Calculated properties

HfN [Fm-3m], randomly distributed substitutional Mo on Hf sites, 12.0 per 100 lattice sites, or 24% of the Hf sites, atoms at rest, averaged over directions by PBEsol + Kubo-Greenwood (remark: the true value may be far higher, owing to localization; functionals differ widely on it) -> residual resistivity ρ0 250 uOhm cm, concentration-normalised residual resistivity of the defects 21 μΩ cm per % of sites
zinc blende GeSi, Ag dopant on a Si site, an ordered alloy, charge +1, spin 1, about Cs symmetry, nucleus: Si with 4 Ge at 2.40 Å, 10.05 Å from the atom with the most spin, mean of 2 alike by r2SCAN on HSE06 geometries -> integrated spin magnetization in the atom's Voronoi volume 0.017 electrons
hydroxylated m-ZrO2(-111), 4.5 bridging OH groups per nm², ordered monolayer of the silanetriol C6H8O3Si (O-H* + R-Si(OH)3 → O-Si(OH)2R* + H2O, R = phenyl) by r2SCAN+rVV10 on rev-vdW-DF2 geometries (remark: this kind of calculation missed its lab check; the silanes aren't cross-linked; at one density or more, includes a rearrangement of the surface; at one density or more, protons moved, so the layer isn't quite the equation's product) -> most favorable packing density by energy per molecule (2.25 or 4.51) 2.25 molecules/nm²
hydroxylated wurtzite ZnO(0001), with 5.6 bridging OH per nm², reaction O-H* + In(NMe2)3 → O-In(NMe2)2* + HNMe2 (first ligand exchange), 1.08 nm² cell by r2SCAN+rVV10 (remark: this method missed its lab check on barriers; a more strongly bound state lies off this path; the polar slab has an unscreened field) -> ΔE‡ (from the adsorbed state) 0.59 eV, ΔE‡_overall, largest rise from any state to a subsequent one, desorption step included 0.83 eV